DFT results

crystal, case, method, remark, distance from Cl to the nearest host atom [Å], coordination number of Cl
one chlorine atom introduced into the amorphous Ru72B28 structure, "mean across simulation cells, at the energetically most favorable site", r2SCAN, "a most stable site has a host atom moved to another place, and a lower one may have been missed; a learned potential made the glass", 2.29, 6